Calculated properties

the transition state of the gas-phase silylation MoH2(EtCp)2 + SiH4 → MoH2(EtCp)(SiH3) + EtCpH, triplet path; EtCpH: 1-ethylcyclopentadiene by ωB97X-D3(BJ) → H-C distance (forming bond) 1.61 angstrom, Mayer bond order of the developing hydrogen–carbon bond 0.32
transition state of the gas-phase protolysis TaH3Cp2 + CH3OH → TaH3(CH3O)Cp + CpH, S = 0 pathway by ωB97X-D3(BJ) → H-C distance (forming bond) 1.33 angstrom, Mayer bond order of the developing hydrogen–carbon bond 0.55
transition state of the gas-phase protolysis Rh(CH2CHCHCH2)Cp + CH3OH → Rh(CH2CHCHCH2)(CH3O) + CpH, S = 0 pathway by ωB97X-D3(BJ) → H-C distance (forming bond) 1.32 angstrom, Mayer bond order of the developing hydrogen–carbon bond 0.56
transition state of the gas-phase protolysis InCp + CH3OH → In(CH3O) + CpH, S = 0 pathway by ωB97X-D3(BJ) → H-C distance (forming bond) 1.31 angstrom, Mayer bond order of the developing hydrogen–carbon bond 0.58
product complex of the gas-phase protolysis NbCp(CO)4 + HCl → NbCl(CO)4 + CpH, total electron spin 0 by ωB97X-D3(BJ) → H–C distance (bond formed in the reaction) 1.10 angstrom, hydrogen-carbon bond order from Mayer analysis for the bond that the reaction forms 0.94
transition state of the gas-phase protolysis SiH(CH3)3 + CH3C(O)OH → SiH(CH3)2(OC(CH3)(O)) + CH4, S = 0 pathway by ωB97X-D3(BJ) → H-C distance (forming bond) 1.35 angstrom, Mayer bond order of the developing hydrogen–carbon bond 0.47
transition state of the gas-phase protolysis InCp + CH3CH2OH → In(CH3CH2O) + CpH, S = 0 pathway by ωB97X-D3(BJ) → H-C distance (forming bond) 1.31 angstrom, Mayer bond order of the developing hydrogen–carbon bond 0.58